Simulation summary

We ran SevenNet-l3i5 (machine-learned potential) on Sr$_{2}$GeTiO$_{6}$ in P$\bar{3}$m1, #164 and found that its volume is 13.6 Å³/atom.

We ran MACE-MPA-0 (machine-learned potential) on Hf3Zr2CN4 in R3m (-1% biaxial strain in the (10-10) plane) and found that its volume is 11.9 Å³/atom.